DFT results

Compound  Symmetry  Theory  Modulus of elasticity in shear [GPa]  Young's modulus [GPa]
Y2AlTe  R-3m  r²SCAN  30  77
Sc6MgIr5  Immm  r²SCAN  69  181